Computed values

1. Cd6S5Se (space group Cm): DFT-r2SCAN lattice constant a 21.80 Å, length of lattice vector b 4.196 Å, c lattice constant 6.825 Å, β (conventional cell) 90.02 °
2. monoclinic WMoS2Te2 (space group Cm, #8): r²SCAN+D3(BJ) lattice constant a 13.20 Å, length of lattice vector b 3.349 Å, c lattice constant 5.802 Å, D_calc 7.843 g/cm3, mean nearest-neighbour distance 2.513 Å, β (conventional cell) 98.43 °
3. rhombohedral CdSnPSb (space group R3m, #160), Si_P defect, 1 in 7: PET-OMat-S (machine-learned potential) ΔE_sub 1.31 eV
4. monoclinic Sn2GeSiO8 (space group C2/m, #12), V_O^{0} defect (next to 1 Ge, 1 Si and 1 Sn), 36-atom cell, from the pure elements: SevenNet-l3i5 (machine-learned potential) E_f 3.60 eV
5. rhombohedral CoPtSi4 (space group R-3m, #166): PET-OMat-S (machine-learned potential) ΔE_f -0.46 eV atom⁻¹
6. B1 ZrN, C_N defect, 12.5% C: DFT-PBE near-Fermi-level density of states (DOS, window half-width ≈ 0.4 eV) 0.317 states/eV per atom
7. orthorhombic ordered Sn0.5Ge0.5O2 (space group Immm, #71): r²SCAN+rVV10 mean atomic volume 10.6 Å³ per atom
8. delta-WN (space group P-6m2), neutral O interstitial, 36-atom cell, W-rich: DFT-PBEsol E_f 3.49 eV
9. tetragonal Sr4HfZrSn2O12 (space group I4/m, #87): MACE-MPA-0+D3(BJ) (machine-learned potential) highest phonon frequency at q = 0 for the cell used in the calculation 774.0 cm-1, alloy formation enthalpy from the P4/m parent compounds Sr2HfSnO6 and Sr2ZrSnO6 0.645 meV atom⁻¹
10. LiBeP (space group P4/nmm), (100) surface, 3.6 Å film: HSE06@PBE IP 4.53 eV
11. triclinic ordered GaTe0.75S0.25 (space group P1, #1): DFT-HSE06 calculated largest eigenvalue gap in the neighborhood of the Fermi level 1.422 eV, calculated ε(lowest unoccupied) − ε(highest occupied) 1.422 eV
12. orthorhombic Pt3Au2Ag (space group Amm2, #38): DFT-PBEsol (remark: without LO-TO splitting) top zone-centre optical mode 183 cm-1
13. CuIr (space group P4/mmm): DFT-PBE near-Fermi-level density of states (DOS, window half-width ≈ 0.4 eV) 1.373 states/eV per atom, orientationally averaged unscreened plasma frequency 7.376 eV, Drude plasma frequency for light polarized in the basal plane 8.046 eV, c-axis Drude plasma frequency 5.811 eV, orientation-averaged ρλ product 4.463 10⁻¹⁶ Ω m², ρ_0λ within the basal plane 3.977 10⁻¹⁶ Ω m²
14. rhombohedral ordered Sc0.5Ga0.5N (space group R-3m, #166): DFT (LDA) mean atomic volume 10.0 Å³ per atom
15. monoclinic WSSe (space group Pm, #6), V_S^{0} defect (site 2 of 4), 24-atom cell, from the pure elements: rev-vdW-DF2 E_f 3.47 eV
16. orthorhombic PdAu2 (space group Cmcm, #63), (001) slab, 4.1 Å film: DFT-PBE (remark: doubtful) near-Fermi-level density of states (DOS, window half-width ≈ 0.2 eV) 0.596 states/eV per atom
17. rhombohedral ordered ZnSe0.5Te0.5 (space group R3m, #160), (11-20) slab, 4.2 Å film: PW91 IP 5.68 eV
18. GaAs, (110) slab, 4.0 Å film: PBE+D3(BJ) IP 5.14 eV; vs experiment: ionisation energy 5.56 eV (single crystal, (110) face, cleaved surface, photoelectric yield)
19. B1 SnC, (001) slab, 4.7 Å film: DFT (LDA) (remark: doubtful: it includes the strain energy of another functional's geometry) γ_surf 1.04 J m-2
20. orthorhombic Fe4Pt2NiPdB4 (space group Amm2, #38): PET-OMat-S (machine-learned potential) bulk modulus K 199 GPa
21. CdZnSeTe (space group R3m), (11-20) surface, 6.6 Å film: revPBE+D3 IP 5.30 eV
22. trigonal Mg3Zn2CdO6 (space group P31m, #157), (10-10) slab, 14.9 Å film: DFT-PBEsol CBM depth below vacuum 4.32 eV
23. SnGeSi (space group P3m1), neutral Ge vacancy (next to 1 Ge and 3 Sn), 24-atom cell: DFT-PBE near-Fermi-level density of states (DOS, window half-width ≈ 0.4 eV) 0.247 states/eV per atom
24. monoclinic ordered Ga0.8Al0.2As (space group Cm, #8): DFT-r2SCAN shortest nearest-neighbor distance 2.451 Å